Computed values

magnesium oxide (#225), Na_Mg–H_i, charge 0, Cs symmetry, local vibrational mode: the highest of 3, mainly a stretch of O-H by r2SCAN (remark: the neighbours' giving way would lower it by roughly 1%) -> anharmonic fundamental wavenumber (along this mode alone) 3403 cm-1, anharmonic first-overtone wavenumber 6576 cm-1, anharmonic fundamental wavenumber (with D in place of H) 2524 cm-1, anharmonic H/D wavenumber ratio 1.348, anharmonic change of the wavenumber (from the harmonic one) -5.9 %
a-InGaO (In:Ga = 2:1), In atom (with a share of the trapped electrons; neighbours O at 2.15, 2.26 and 2.31 Å; nearest metal Ga at 2.86 Å; 1.5 Å from the defect) at an O vacancy (charge 0; the missing O was bonded to 1 In and 2 Ga; nearest metals In at 1.5 Å, Ga at 1.9 Å, In at 3.2 Å, Ga at 3.2 Å and Ga at 3.4 Å) by r2SCAN (remark: a learned potential made the glass; includes a lasting rearrangement of the glass) -> gain of s electrons in the atom's sphere (relative to the same atom without the defect) 0.18
amorphous mixed oxide of indium, gallium and zinc in the atomic proportions 3:2:1, O atom (bonded to 1 In and 2 Ga; to 2 In and 2 Ga without the defect; 2.50 Å from the defect) at interstitial H (charge -1; as a hydroxyl; nearest metals In at 2.6 Å, Ga at 2.6 Å, In at 2.6 Å, In at 2.6 Å and Ga at 2.9 Å) by r2SCAN (remark: not checked against measurements; a learned potential made the glass; it may ionize in a larger cell; metals trap two of the electrons, and in HSE06 such forms are almost never as stable as charge +1; without the cell's charged background, about 0.2 eV higher per unit of positive charge; with the core hole its sign may differ) -> initial-state O 1s binding-energy shift (relative to its element's mean in the defect-free film) 0.69 eV, initial-state O 1s binding-energy shift (relative to the same atom without the defect) -0.67 eV
amorphous SiO2 with 2.1 OSiMe3/nm² and 2.1 OH/nm², band of the bend of OH bonded to Si (mixed with the Si-O stretch of OH bonded to Si; motion of the slab's own bonds; one mode per cell), 1.5 nm² supercell by r²SCAN+rVV10 (remark: not checked against measurements; one small patch, and a learned potential made the glass) -> infrared intensity (per cell, field normal to the surface) 2.6 km/mol
bilayer of a-ZrO2 on top of a-Al2O3, Zr atom (bonded to 6 O at 2.00 to 2.64 Å and 1 Al at 2.89 Å; 1.8 Å from the defect's centre; 0.3 Å into the amorphous ZrO2 from the interface) at an O vacancy (charge 0; 0.5 Å into the amorphous Al2O3 from the interface) in a stack by PBEsol ΔSCF on HSE06 geometries (remark: atoms' shifts narrowly missed their lab check; one small model of the interface) -> core-level Zr 3d binding-energy shift (relative to the mean line inside the amorphous ZrO2 without the defect) -0.27 eV, initial-state part of the Zr 3d shift (relative to the mean line inside the amorphous ZrO2 without the defect) -0.01 eV, final-state (screening) part of the Zr 3d shift (relative to the mean line inside the amorphous ZrO2 without the defect) -0.26 eV
zinc-blende GaP (F-43m), P on Ga's site, charge -1, spin 1/2, about C3v symmetry, nucleus: P with 1 P at 2.29 Å and 3 Ga at 2.35 to 2.36 Å, 2.29 Å from the atom with the most spin, mean of 3 alike by HSE06 -> net spin on the atom (in its Voronoi cell) 0.137 electrons, net s spin on the atom (in its PAW sphere) 0.011 electrons, net p spin on the atom (in its PAW sphere) 0.061 electrons, net d spin on the atom (in its PAW sphere) 0.003 electrons
scission of the Si-N bond of Si(NH2)3-N(SiH3)2 (a Si3N4 model cluster) by NH2O⁻ in aqueous solution, 3 extra explicit H2O, [etchant] = 1 M, associative pathway by ωB97M-V/SMD//B3LYP-D4 (remark: this method missed its lab check; the change with temperature is unreliable; ωB97M-V's Si-N barriers are far below those from measured etch rates) -> Gibbs energy barrier at 80 °C (largest rise from the reactants or any minimum reached first) 67.8 kJ/mol, log10 of the Eyring rate per bond in s⁻¹ (80 °C, 1 mol/L of etchant) 2.8
gaseous AsMe2(NEtMe), name: (ethylmethylamino)dimethylarsine by G0W0@ωB97X-D3(BJ)//ωB97X-D3(BJ) -> binding energy of occupied level 7 (counted from the highest, with levels of like energy grouped) 13.8 eV, binding energy of occupied level 8 (counted from the highest, with levels of like energy grouped) 14.1 eV, binding energy of occupied level 9 (counted from the highest, with levels of like energy grouped) 14.3 eV, binding energy of occupied level 10 (counted from the highest, with levels of like energy grouped) 14.5 eV, binding energy of occupied level 11 (counted from the highest, with levels of like energy grouped) 15.0 eV, binding energy of occupied level 12 (counted from the highest, with levels of like energy grouped) 15.7 eV